Computed values

Within PBEsol+DMFT, W substituting for Ta in ScTaRuFe [F-43m] (1 in 8) is found to have a largest long-lived d-shell local moment in the paramagnetic state of 0.297 μB and a maximum short-time (τ = 0) d-shell moment of 1.732 μB.
Within PBEsol+DMFT, the (100) surface of WVO4 [Pmn21] (5.6 Å film) is found to have a largest long-lived d-shell local moment in the paramagnetic state of 1.918 μB and a maximum short-time (τ = 0) d-shell moment of 2.177 μB.
Within PBEsol+DMFT, the (100) tetragonal Ge₃LaNi surface [I4mm, #107] (slab thickness = 8.7 Å) is found to have a largest long-lived d-shell local moment in the paramagnetic state of 0.031 μB, a maximum short-time (τ = 0) d-shell moment of 0.988 μB and a ratio of the quasiparticle effective mass to the band mass of 1.066.
Within PBEsol+DMFT, Nb substituting for Ga in Ga2Te5 [I4/m] (25% Nb) is found to have a largest long-lived d-shell local moment in the paramagnetic state of 1.573 μB and a maximum short-time (τ = 0) d-shell moment of 2.182 μB.
triclinic Cl₂NbSe₂ [P1̄, #2] was studied in PBEsol+DMFT, where its largest long-lived d-shell local moment in the paramagnetic state equals 0.048 μB and its maximum short-time (τ = 0) d-shell moment equals 1.580 μB.
the (110) tetragonal COTi₄ surface [I4₁md, #109] (slab thickness = 7.4 Å) was studied in PBEsol+DMFT, where its largest long-lived d-shell local moment in the paramagnetic state equals 0.427 μB and its maximum short-time (τ = 0) d-shell moment equals 1.643 μB.
Within PBEsol+DMFT, orthorhombic C₂TiV₂ [Immm, #71] is found to have a largest long-lived d-shell local moment in the paramagnetic state of 0.126 μB, a maximum short-time (τ = 0) d-shell moment of 1.752 μB and a ratio of the quasiparticle effective mass to the band mass of 1.181.
The neutral Mn_Ir defect in orthorhombic IrMnNiV [Pmmm, #47] (32-atom host supercell) was studied in PBEsol+DMFT, where its largest long-lived d-shell local moment in the paramagnetic state equals 2.545 μB and its maximum short-time (τ = 0) d-shell moment equals 3.035 μB.
Within PBEsol+DMFT, C15 GdNi₂ is found to have a largest long-lived d-shell local moment in the paramagnetic state of 0.052 μB and a maximum short-time (τ = 0) d-shell moment of 1.025 μB.
orthorhombic Ca₃FeN₃ [Cmcm, #63] was studied in PBEsol+DMFT, where its largest long-lived d-shell local moment in the paramagnetic state equals 2.717 μB and its maximum short-time (τ = 0) d-shell moment equals 2.963 μB.
Within PBEsol+DMFT, the Cr_Mo defect (site 2 of 2) in orthorhombic Mo₂S₈TaV [Pmm2, #25] (1/4 substitution) is found to have a largest long-lived d-shell local moment in the paramagnetic state of 0.898 μB and a maximum short-time (τ = 0) d-shell moment of 2.118 μB.
Within PBEsol+DMFT, tetragonal CoPdZr₄ [P4/mcc, #124] is found to have a largest long-lived d-shell local moment in the paramagnetic state of 0.114 μB and a maximum short-time (τ = 0) d-shell moment of 1.436 μB.
Within PBEsol+DMFT, the neutral v_Ti defect (site 1 of 2) in rhombohedral CrN₅Ti₂Zr₂ [R3m, #160] (40-atom host supercell) is found to have a largest long-lived d-shell local moment in the paramagnetic state of 2.559 μB and a maximum short-time (τ = 0) d-shell moment of 2.865 μB.
Within PBEsol+DMFT, tetragonal Al₄Fe₅W [P4/mmm, #123] is found to have a largest long-lived d-shell local moment in the paramagnetic state of 0.720 μB, a maximum short-time (τ = 0) d-shell moment of 1.781 μB and a ratio of the quasiparticle effective mass to the band mass of 1.645.
Ge4RuP4 [P1] was studied in PBEsol+DMFT, where its largest long-lived d-shell local moment in the paramagnetic state equals 0.000 μB and its maximum short-time (τ = 0) d-shell moment equals 1.355 μB.
rhombohedral MnS₆TiZr₂ [R3, #146] was studied in PBEsol+DMFT, where its largest long-lived d-shell local moment in the paramagnetic state equals 4.002 μB and its maximum short-time (τ = 0) d-shell moment equals 4.102 μB.